Q: What does DFT (PBEsol) give for tetragonal WIrO₆ in P4/mmm (-1.2% uniaxial strain along [001])?
A: The density of states within about 0.2 eV of the Fermi level is 0.381 states/eV per atom, the energy relative to the unstrained cell is 3.903 meV/atom and the uniaxial stress, positive in tension is -7.621 GPa.

Q: What does optB88-vdW give for hexagonal SiSn in P6₃mc?
A: The bulk modulus is 55 GPa.

Measurements on Sn3N4 (γ, spinel, Fd-3m) find a shear modulus of 64 GPa (nanoindentation).
Task: estimate the MACE-MPA-0 (machine-learned potential) result for β-Sn3N4 in P63/m.
Answer: shear modulus (Hill average) 36.56 GPa, Young's modulus (Hill average) 100.2 GPa, elastic constant C11 178.1 GPa, elastic constant C12 103.4 GPa, elastic constant C13 93.08 GPa and elastic constant C33 223.7 GPa

Q: What does r2SCAN meta-GGA give for monoclinic Sn₃Ge₅ in Pm (at 0.5 GPa)?
A: The lattice constant a is 6.001 Å, the lattice constant b is 4.243 Å, the lattice constant c is 17.00 Å, the density is 5.520 g/cm³, the mean distance to the nearest neighbour is 2.540 Å and the shortest distance from Sn to its first shell of neighbours is 2.601 Å.

Task: estimate the DFT (PBEsol) result for trigonal HgTe in P3₂21 (-1% biaxial strain in the (0001) plane).
Answer: lowest optical phonon at the zone centre (negative if imaginary) 23.55 cm⁻¹

Q: What does DFT (PBE) give for hexagonal MoHf₂C₃ in P6₃mc (+4.5% uniaxial strain along [11-20], other dimensions held)?
A: The calculated band gap is 0.00 eV.

Task: estimate the DFT (PBEsol) result for Hg4TeSe3 in P-43m (+1% biaxial strain in the (001) plane).
Answer: volume 30.5 Å³ per atom

Q: What does DFT (PBEsol) give for theta-Al2Cu in I4/mcm (+3% biaxial strain in the (001) plane) (remark: doubtful: the k-mesh, or the interpolation on it, may be too coarse)?
A: The density of states within about 0.2 eV of the Fermi level is 0.323 states/eV per atom.

Q: What does DFT (PBEsol) give for rhombohedral Fe₂Co₄InSi in R3̄m?
A: The largest spin moment on one atom is 2.842 μB.

Q: What does DFT-LDA give for orthorhombic TiSi in Cmmm (+3% biaxial strain in the (001) plane) (remark: doubtful)?
A: The energy relative to the unstrained cell is 14.38 meV/atom.

Task: estimate the DFT (PBEsol) result for orthorhombic Ba₂SrTi₃O₉ in Cmmm (+1% biaxial strain in the (001) plane).
Answer: energy relative to the unstrained cell 2.463 meV/atom and mean in-plane stress, positive in tension 3.444 GPa

Task: estimate the PET-OMat-S (machine-learned potential) result for tetragonal ScMoMnCo in P4mm.
Answer: lowest optical phonon at the zone centre (negative if imaginary) 103.0 cm⁻¹

Experimentally, unstrained Cu2HgGeS4 (high-temperature orthorhombic, Pmn21) has a band gap of 1.6 eV.
Q: What does DFT (PBEsol) give for stannite Cu₂HgGeS₄ (-1% biaxial strain in the (001) plane) (remark: doubtful: the gap is so narrow that the bands may be crossed or inverted)?
A: The calculated smallest direct gap is 0.112 eV.

Q: What does revTPSS give for a sheet of AgBr?
A: The ionization potential is 6.40 eV.

Q: What does DFT (PBE) give for cubic HfTaReZn in F4̄3m?
A: The volume is 17.1 Å³ per atom.

Task: estimate the DFT (PBE) result for rhombohedral Al₂PAs in R3m (on the lattice of Ga2PAs).
Answer: elastic constant C33 147.0 GPa, elastic constant C44 39.16 GPa, Poisson's ratio (Hill average) 0.243, longitudinal speed of sound in a polycrystal 6.633 km/s, transverse speed of sound in a polycrystal 3.866 km/s and elastic Debye temperature 452.6 K